{"compound": "alpha-quartz SiO₂", "system": "Vac_O center, charge -1, spin 1/2, about C1 symmetry, nucleus: O with 2 Si at 1.60 to 1.70 Å, 3.8 Å from the atom with the most spin", "method": "DFT-HSE06", "remark": "a lower, rearranged state exists", "¹⁷O principal hyperfine coupling constant (smallest in magnitude) [MHz]": -51.7, "oxygen-17 hyperfine interaction tensor eigenvalue with the middle absolute value [MHz]": -53.3, "oxygen-17 hyperfine interaction tensor eigenvalue farthest from zero [MHz]": -89.1, "core contribution to the ¹⁷O Fermi contact term [MHz]": 8.67}
{"compound": "ferroelectric orthorhombic HfO₂", "system": "N_O-Vac_O pair, charge 0, spin 1/2, on the O site with 3 Hf at a mean 2.10 Å and the O site with 4 Hf at a mean 2.18 Å, about C1 symmetry, nucleus: O with 3 Hf at 2.04 to 2.13 Å, 3.23 Å from the atom with the most spin", "method": "DFT-HSE06", "remark": "the electron may be partly the host's own", "¹⁷O principal hyperfine coupling constant (smallest in magnitude) [MHz]": -10.3, "oxygen-17 hyperfine interaction tensor eigenvalue with the middle absolute value [MHz]": -10.4, "oxygen-17 hyperfine interaction tensor eigenvalue farthest from zero [MHz]": -22.0, "core contribution to the ¹⁷O Fermi contact term [MHz]": 2.87}